Computed values

baddeleyite-type HfO2, substitutional Ti impurity at the Hf site, net spin 1 μB at charge +1 and 0 μB at charge 0; DD-r²SCAN (remark: such values missed their lab check); Eem for electron capture at q = +1 (vertical, if radiative): 4.37 eV
alpha-quartz SiO2, O interstitial, net spin 1 μB at charge +1 and 0 μB at charge 0, in a metastable form at charge +1; HISS (remark: such values missed their lab check); Eem for electron capture at q = +1 (vertical, if radiative): 5.25 eV; vertical optical transition energy for hole ionization at q = +1: 3.73 eV
GaN, substitutional Ru impurity at the Ga site, net spin 1 μB at charge +2 and 0 μB at charge +1; r²SCAN (remark: such energies were too low in their lab check); Eem for electron capture at q = +2 (vertical, if radiative): 1.76 eV; vertical optical transition energy for hole ionization at q = +2: 0.60 eV
beta-Si3N4 (P63/m), P on Si's site next to interstitial H, net spin 1 μB at charge -1 and 0 μB at charge -2; HISS (remark: it has rearranged away from the named sites; one charge is never the lowest (negative U); such values missed their lab check); Eem for electron capture at q = -1 (vertical, if radiative): 0.64 eV; Franck-Condon photoionization energy for electron release from charge -2: 3.30 eV; vertical transition energy for radiative hole capture, initial charge state -2: 3.33 eV; vertical optical transition energy for hole ionization at q = -1: 5.98 eV
Si, monovacancy next to a substitutional Sb atom, net spin 0 μB at charge +1 and 1 μB at charge 0; r²SCAN (remark: the spin is unsure; such energies were too low in their lab check); Eem for electron capture at q = +1 (vertical, if radiative): 0.66 eV; vertical optical transition energy for hole ionization at q = +1: 0.11 eV
wurtzite ZnO (P63mc), N on O's site, net spin 2 μB at charge +1 and 1 μB at charge 0; HSE (remark: one charge is never the lowest (negative U); such energies were too low in their lab check); Eem for electron capture at q = +1 (vertical, if radiative): 1.37 eV; vertical optical transition energy for hole ionization at q = +1: 1.18 eV
monoclinic Ga2O3, substitutional Cr impurity at the Ga site, on the Ga site with 4 O neighbours at a mean 1.84 Å, net spin 1 μB at charge +2 and 2 μB at charge +1, in a metastable form at charge +1; r²SCAN (remark: such energies were too low in their lab check); Eem for electron capture at q = +2 (vertical, if radiative): 1.30 eV
4H-SiC, missing C atom next to a substitutional B impurity at the Si site, on the hexagonal site of C and the quasi-cubic site of Si, net spin 1 μB at charge 0 and 0 μB at charge -1; HISS (remark: such values missed their lab check); Eem for electron capture at q = 0 (vertical, if radiative): 0.16 eV; Franck-Condon photoionization energy for electron release from charge -1: 1.17 eV; vertical transition energy for radiative hole capture, initial charge state -1: 2.51 eV; vertical optical transition energy for hole ionization at q = 0: 3.52 eV
zinc blende SiGe, substitutional Nb impurity at the Si site, an ordered alloy, net spin 0 μB at charge +1 and 1 μB at charge 0; HISS (remark: one charge would lose its carrier to a band; such values missed their lab check); Eem for electron capture at q = +1 (vertical, if radiative): 0.79 eV; vertical optical transition energy for hole ionization at q = +1: 0.57 eV
diamond-cubic Ge (Fd-3m), Ni on Ge's site, net spin 2 μB at charge 0 and 1 μB at charge -1; HSE (remark: the spin is unsure; such energies were too low in their lab check); Eem for electron capture at q = 0 (vertical, if radiative): 0.54 eV; vertical optical transition energy for hole ionization at q = 0: 0.25 eV
monoclinic ZrO2 (P21/c), substitutional W impurity at the Zr site, net spin 2 μB at charge 0 and 3 μB at charge -1; HSE (remark: the host also self-traps holes; such energies were too low in their lab check); vertical transition energy for radiative hole capture, initial charge state -1: 3.49 eV
bixbyite In2O3, substitutional Cu impurity at the In site, on the In site with 6 O neighbours at a mean 2.18 Å, net spin 2 μB at charge 0 and 1 μB at charge -1, in a metastable form at charge -1; HISS (remark: such values missed their lab check); Eem for electron capture at q = 0 (vertical, if radiative): 0.64 eV; Franck-Condon photoionization energy for electron release from charge -1: 2.78 eV